{"formula": "monoclinic Mg2Sn2P3Sb", "sg": "C2, #5", "xc": "MACE-MPA-0 (machine-learned potential)", "remark": "without LO-TO splitting", "top optical phonon [cm⁻¹]": 335}
{"formula": "triclinic C10H14O4Ni", "sg": "P-1, #2", "xc": "rVV10", "remark": "doubtful", "mean electron mass [electron masses]": 6.74}
{"formula": "rhombohedral PbRhF6", "sg": "R-3m, #166", "xc": "HSE", "largest spin moment on one atom [μB]": 0.750}
{"formula": "tetragonal IrCoNi4Al6", "sg": "I4mm, #107", "xc": "PET-OMat-S (machine-learned potential)", "shear modulus (Hill average) [GPa]": 66.34, "Young's modulus (Hill average) [GPa]": 175.9, "elastic constant C11 [GPa]": 291.0, "elastic constant C12 [GPa]": 59.21, "elastic constant C13 [GPa]": 152.7, "elastic constant C33 [GPa]": 207.2}
{"formula": "tetragonal Ag5F4I", "sg": "I4/m, #87", "xc": "r²SCAN", "theoretical smallest direct gap [eV]": 1.042}
{"formula": "trigonal Al2B6N5P3", "sg": "P3m1, #156", "case": "under uniaxial strain of +1% in the [1-100] direction", "xc": "r²SCAN", "mean transverse strain [%]": -0.234}
{"formula": "monoclinic phosphorus pentachloride", "sg": "P21/c, #14", "xc": "optPBE-vdW", "remark": "doubtful: it includes the strain energy of another functional's geometry", "energy of formation [eV per atom]": -0.7, "expt.": "PCl5 (P4/n): formation enthalpy = -106 kcal/mol (relative to white phosphorus)"}
{"formula": "monoclinic AuBiTe", "sg": "C2/c, #15", "case": "biaxially strained by +2.4% in the (001) plane", "xc": "HSE", "theoretical smallest direct gap [eV]": 0.807, "energy relative to the unstrained cell [meV/atom]": 5.951, "mean in-plane stress, positive in tension [GPa]": 1.283}
{"formula": "monoclinic Ag2SiTe3", "sg": "Cc, #9", "xc": "GGA-PBEsol", "remark": "doubtful: the gap is so narrow that the bands may be inverted", "mean electron mass [electron masses]": 0.05}
{"formula": "Ga3Al5N7As", "sg": "R3m", "xc": "r²SCAN", "volume [Å³ per atom]": 12}
{"formula": "MgNiO2", "sg": "Pmmm", "xc": "GGA-PBEsol", "energy of formation [eV per atom]": -1.8}
{"formula": "monoclinic HfSn2TiS8", "sg": "C2/m, #12", "case": "biaxially strained by +2.4% in the (001) plane", "xc": "PET-MAD-S 1.6 (machine-learned potential)", "energy relative to the unstrained cell [meV/atom]": 8.486, "mean in-plane stress, positive in tension [GPa]": 2.397}
{"formula": "rhombohedral Mn6Te5S", "sg": "R3, #146", "xc": "r²SCAN", "net moment [μB per atom]": 0.0}
{"formula": "PtNb2Se6", "sg": "C2/m", "case": "-0.8% biaxial strain in the (010) plane", "xc": "r2SCAN+D3(BJ)", "volume [Å³ per atom]": 22}
{"formula": "trigonal Co3Pt2Ni", "sg": "P3m1, #156", "xc": "GGA-PBEsol", "density of states within about 0.2 eV of the Fermi level [states/eV per atom]": 1.018, "spin polarisation near the Fermi level [%]": -64.60, "largest spin moment on one atom [μB]": 1.902}
{"formula": "trigonal TlNiAlF6", "sg": "P312, #149", "xc": "RS-DDH", "net moment [μB per atom]": 0.2}
{"formula": "orthorhombic H5NCl2", "sg": "Imm2, #44", "case": "shear strain of +1.8% between the [010] and [001] directions", "xc": "DFT-LDA", "remark": "doubtful", "hole mass (harmonic mean over directions) [m_e]": 2.019}
{"formula": "orthorhombic Sr2Cu3O5", "sg": "Cmmm, #65", "case": "+1.6% strain along the [100] axis, no transverse cell relaxation", "xc": "SevenNet-0 (machine-learned potential)", "energy relative to the unstrained cell [meV/atom]": 2.476, "uniaxial stress, positive in tension [GPa]": 3.576}
{"formula": "tetragonal Y5CoAu4", "sg": "P4/mmm, #123", "xc": "GGA-PBEsol", "energy of formation [eV per atom]": -0.7}
{"formula": "Ba2CoB2O6", "sg": "R-3m", "case": "+3.6% biaxial strain in the (0001) plane", "xc": "DFT-LDA", "spin polarisation near the Fermi level [%]": -99.96, "largest spin moment on one atom [μB]": 2.516}
{"formula": "TiB", "sg": "Pnma", "case": "+1.5% uniaxial strain along [100]", "xc": "HSE", "theoretical band gap [eV]": 0.0, "expt.": "unstrained TiB (Pnma): band gap = 0 eV (a metal, no gap)"}
{"formula": "tetragonal CoPd4Ni2Fe", "sg": "P4mm, #99", "xc": "MACE-MPA-0 (machine-learned potential)", "energy of formation [eV per atom]": 0.0}
{"formula": "Ni4HfSi3", "sg": "Cmm2", "xc": "WC", "remark": "doubtful: it includes the strain energy of another functional's geometry", "energy of formation [eV per atom]": -0.4}
{"formula": "FePtPdCu", "sg": "F-43m", "xc": "HSE", "theoretical band gap [eV]": 0.0}